Q: What does DFT-HSE06 give for layered antiperovskite Na$_{4}$OI$_{2}$?
A: The net moment is 0.00 μB per atom.

Q: What does optB86b-vdW give for antimony selenide bromide [Pnma]?
A: The density is 4.97 g/cm³.
As measured, it has a density of 5.57 g/cm³ (298 K, X-ray).

Task: estimate the DFT-r2SCAN result for Nb$_{2}$V$_{4}$ZnAl [Pmmm].
Answer: volume 15.4 Å³ per atom

Task: estimate the r2SCAN+rVV10 result for BaYCuCoO$_{5}$ [P4mm].
Answer: largest atomic moment 2.55 μB, magnetisation 0.00 T and lead of parallel spins over the best other order -181 meV per magnetic atom

Q: What does r2SCAN+rVV10 give for Y6Ni2Zn [Immm] (no spin)?
A: The energy of formation is -0.26 eV per atom.

Task: estimate the DFT-HSE06 result for Ca2Al2O5 [Pmc21].
Answer: theoretical band gap 5.10 eV

Task: estimate the DFT-r2SCAN result for CuMnSbSe$_{4}$ [P222].
Answer: volume 25.8 Å³ per atom

Task: estimate the DFT-r2SCAN result for MoF3 [Cmmm] (bands: r2scan).
Answer: width W of the frontier d bands 1.74 eV, strongest hopping in the frontier d bands 0.238 eV and spread of the frontier d orbitals' levels 0.05 eV